First-principles data

PtSi3As2 (space group P1), Pt vacancy, Wyckoff site 1a, (x, y, z) = (0, 0, 0), atomic chemical potentials minimizing the defect formation energy / r2SCAN with HSE06 band edges / midgap formation energy 3.08 eV
monoclinic HfO2 (space group P21/c), S on O's site next to interstitial Li / HSE06 (remark: S_O–Li_i(+7) may not be converged; the host may rearrange around S_O–Li_i(+7); S_O(+8) may not be converged; a level of S_O–Li_i may be missing) / E_bind (Fermi level at the host's own trapped hole's level, positive = bound) -1.81 eV
Hf1.25Sc3.75Ge4 (space group Pnma), configurationally random alloy / r²SCAN / ΔHf -0.87 eV atom⁻¹
BaCa2MgSi2O8 (space group P-3), N on the O site, Wyckoff site 6g, x = 0.12, y = 0.35, z = 0.68, growth conditions minimizing the defect's E_form / r2SCAN with HSE06 band edges / midgap formation energy 1.42 eV
Ag2BeSnS4 (space group I-4), Al on the Be site / HSE06 (remark: further charges may be stable) / (1+/0) charge transition level above the VBM 2.04 eV / (1+/0) charge transition level below the CBM 0.03 eV
α-quartz silica, C on the O site next to Mg on the Si site / HSE06 (remark: C_O–Mg_Si(+2) has rearranged away from the named sites; C_O–Mg_Si(+2) may not be converged) / total magnetization for charge state q = +2 0 μB
actinium chloride (space group P63/m), Mg on the Ac site, in the growth regime where the defect forms most readily / r2SCAN+rVV10 with HSE06 band edges / midgap formation energy 1.17 eV
hexagonal tungsten disilicide (space group P6222), Al on the Si site / r2SCAN with HSE06 band edges (remark: Its formation energy is below zero at every Fermi level, so either the crystal takes up this defect in bulk, or a competing phase that would limit it isn't listed) / (0/1-) charge transition level above the VBM 0.00 eV / (0/1-) charge transition level below the CBM 0.44 eV
IrOF2 (space group Pca21) / r2SCAN+rVV10 / monolayer total magnetic moment 0.86 μB per formula unit / monolayer thickness between outermost atomic centers 5.69 angstrom / relaxation strain of the exfoliated layer 0.0 % / interlayer distance in the bulk crystal 7.43 angstrom / shortest interlayer contact 2.68 angstrom
wurtzite gallium nitride (space group P63mc), Mn on the Ga site / HSE06 / (2+/1+) charge transition level above the VBM 0.44 eV / (2+/1+) charge transition level below the CBM 2.76 eV / (1+/0) charge transition level above the VBM 0.86 eV / (1+/0) charge transition level below the CBM 2.34 eV / (0/1-) charge transition level above the VBM 1.60 eV / (0/1-) charge transition level below the CBM 1.60 eV [experiment: GaN (P63mc): defect level above the valence band = 1.8 eV (for Mn, acceptor ionization energy), defect level below the conduction band = 1.9 eV (film, for Mn, acceptor, optical threshold, approximate, optical absorption)]
sodium hexafluorovanadate(III) (space group P21/c), neutral Na vacancy, 4e site (0.22, 0.06, 0.74), under Na-rich conditions / r2SCAN+U / defect formation energy 3.69 eV
Mg0.75Zn0.25WO4 (space group P2/c), configurationally random alloy / r²SCAN / mixing energy -0.2 meV per atom / ΔH_mix/[x(1 − x)] -0.006 eV per shared site / density 7.15 g/cm3 / excess volume over the linear Vegard interpolation between end members 0.0 %
Al3O3N (space group R-3m), Al vacancy, Wyckoff site 3a, (x, y, z) = (0, 0, 0), atomic chemical potentials minimizing the defect formation energy / r2SCAN with HSE06 band edges (remark: further charges may be stable) / energy of formation for net charge -2 with the electron chemical potential at the VBM 9.29 eV / energy of formation for net charge -3 with the electron chemical potential at the VBM 11.65 eV
Al6C3N2 (space group R-3m), (01-12) surface, terminated by N over 2 Al / r²SCAN / surface relaxation Δz of the outer N atoms (relative to the slab center, outward positive) 0.23 angstrom
Cu2MgSiS4 (space group I-42m), (103) surface, terminated by Cu over S, from the bulk band edges / r²SCAN / ionisation energy 5.30 eV
BaBiSbO6 (space group P-31c), O vacancy / r2SCAN with HSE06 band edges (remark: further charges may be stable) / (2+/1+) charge transition level above the VBM 1.57 eV / (2+/1+) charge transition level below the CBM 1.79 eV / (1+/0) charge transition level above the VBM 1.86 eV / (1+/0) charge transition level below the CBM 1.50 eV
calcium metavanadate (space group C2/m), Li on the Ca site, in the growth regime where the defect forms most readily / r2SCAN with HSE06 band edges (remark: further charges may be stable) / energy of formation for net charge 0 with the electron chemical potential at the VBM 2.31 eV / energy of formation for net charge -1 with the electron chemical potential at the VBM 3.36 eV
Ti4P3 (space group I-43d), (110) surface, ending in half a plane of Ti over TiP / r²SCAN / azimuthally averaged tensile surface stress 1.5 N/m
Ca4GeN4 (space group P21/c), C on N's site, site 4e at 0.4 0.52 0.61 / r2SCAN with HSE06 band edges (remark: further charges may be stable) / (3+/2+) charge transition level above the VBM 0.89 eV / (3+/2+) charge transition level below the CBM 1.57 eV / (2+/1+) charge transition level above the VBM 1.46 eV / (2+/1+) charge transition level below the CBM 0.99 eV / (1+/1-) charge transition level above the VBM 1.71 eV / (1+/1-) charge transition level below the CBM 0.75 eV
W2O3(PO4)2 (space group Pnma), Cu interstitial / HSE06 (remark: further charges may be stable) / (2+/1+) charge transition level above the VBM 2.22 eV / (2+/1+) charge transition level below the CBM 1.74 eV
β-silicon nitride, B on the N site, Wyckoff position 2c at (1/3, 2/3, 0.25) / HSE06 / ZPL energy for hole capture by the -1 charge state 3.73 eV / reorganization energy for hole capture by the q = -1 defect 1.09 eV / ⟨ħω⟩ (h⁺ capture, initial q = -1) 71 meV / HR factor S, lower limit (h⁺ capture, charge state -1) 15.4 / classical barrier for nonradiative hole capture in charge state -1 1.60 eV / emission maximum assuming radiative hole capture by a center of charge -1 2.64 eV
Er(OH)3 (space group P63/m), (10-11) surface, ending in half a plane of H over O, half a plane of H and O, from the bulk band edges / r²SCAN (remark: 4f levels left out) / ionisation energy 5.27 eV
Mg2HgS3 (space group Fdd2), Fe on the Mg site, Wyckoff site 8a, x = 0, y = 0, z = 0 / r2SCAN with HSE06 band edges / ZPL energy for hole capture by the 0 charge state 1.54 eV / reorganization energy for hole capture by the q = 0 defect 0.35 eV / ⟨ħω⟩ (h⁺ capture, initial q = 0) 34 meV / HR factor S, lower limit (h⁺ capture, charge state 0) 10.1 / classical barrier for nonradiative hole capture in charge state 0 1.02 eV / emission maximum assuming radiative hole capture by a center of charge 0 1.19 eV
K3Na2SnP3 (space group Cmce), Ba on the K site, Wyck. 8f, x/a = 0, y/b = 0.24, z/c = 0.18 / r2SCAN+rVV10 with HSE06 band edges (remark: further charges may be stable) / unpaired electron number in the q = +1 state 0.00 / unpaired electron number in the q = 0 state 1
cesium bismuth bromide perovskite, Co on the Bi site / r2SCAN+rVV10 with HSE06 band edges (remark: further charges may be stable) / unpaired electron number in the q = -1 state 3
Zr2N2Se (space group P63/mmc), (0001) surface, terminated by a half layer of Se over Zr, from the bulk band edges / r²SCAN / electron affinity χ 5.58 eV
orthorhombic tin selenide (space group Pnma), Se interstitial, in the growth regime where the defect forms most readily / r2SCAN+rVV10 with HSE06 band edges (remark: further charges may be stable) / energy of formation for net charge 0 with the electron chemical potential at the VBM 1.84 eV / energy of formation for net charge -1 with the electron chemical potential at the VBM 2.98 eV / energy of formation for net charge -2 with the electron chemical potential at the VBM 3.72 eV
neodymium iodate (space group P21/c), H interstitial, chemical potentials set by the host's decomposition products / r2SCAN with HSE06 band edges (remark: further charges may be stable) / midgap formation energy 1.21 eV
Rb2Zn2AsP (space group P-6m2), Cr on Zn's site, site 1c at 1/3 2/3 0 / r2SCAN+rVV10 with HSE06 band edges (remark: further charges may be stable) / ZPL energy for hole capture by the -1 charge state 1.01 eV / reorganization energy for hole capture by the q = -1 defect 0.19 eV / ⟨ħω⟩ (h⁺ capture, initial q = -1) 26 meV / HR factor S, lower limit (h⁺ capture, charge state -1) 7.6 / classical barrier for nonradiative hole capture in charge state -1 0.85 eV / emission maximum assuming radiative hole capture by a center of charge -1 0.81 eV
SbOF3 (space group P-1), F on the O site, crystallographic site 2i, (x, y, z) = (0.03, 0.77, 0.68) / HSE06 / (1+/1-) charge transition level above the VBM 3.42 eV / (1+/1-) charge transition level below the CBM 1.48 eV
bismuth-II, (001) surface, terminated by Bi over Bi / r2SCAN+rVV10 / specific surface energy 0.38 J/m2 [experiment: Bi (phase not stated): mean surface energy = 0.5 J/m² (513 K)]
Sr5Mn5O13 (space group P4/m), neutral O vacancy, 1c site (0.5, 0.5, 0), under O-rich conditions / r2SCAN+U / defect formation energy 2.23 eV